{"compound": "tetragonal Ni6SiSb", "space_group": "P4/mmm, #123", "system": "Bi_Si defect, 1 in 4", "method": "r²SCAN+SOC", "substitution energy E_sub [eV]": 3.2}
{"compound": "pilsenite (Bi4Te3)", "system": "Be_Bi defect (3-fold site), 1 in 16", "method": "r2SCAN", "substitution energy E_sub [eV]": 2.0}
{"compound": "orthorhombic ordered LaPd2Sn1.5Ge0.5", "space_group": "C222, #21", "system": "Mg_Sn defect (4-fold site), 1 in 9", "method": "PBEsol", "substitution energy E_sub [eV]": 0.3}
{"compound": "Mg3Zn2", "space_group": "C2/m", "system": "Cd substituting for Zn, 1 in 12", "method": "PBEsol", "substitution energy E_sub [eV]": 0.0}